First-principles data

- Mn5Co6Al (space group Cmmm): r²SCAN energy of formation -0.20 eV/atom